Calculated properties

| Compound | System | Theory | Remark | Binding energy Eb of the carbon 1s level with respect to the vacuum level of the surface without adsorbates (calibrated to one measured line) [eV] |
|---|---|---|---|---|
| SiO₂(101) (α-cristobalite, single SiOH: 4.9 nm⁻²) | C atom (in C2H6Al; bonded to 3 H and Al; one of 2 alike) of the adsorbed product of the step O-SiMe3* + Al2Me6 → O-Al2Me5* + SiMe4 (earlier: SiMe3(NMe2) binds at O-H and loses NMe2 as HNMe2), areal coverage of 0.61 per square nanometer | PBEsol ΔSCF on r2SCAN+rVV10 geometries | its lab check passed, but had no case like this; the product may have lower forms | 289.02 |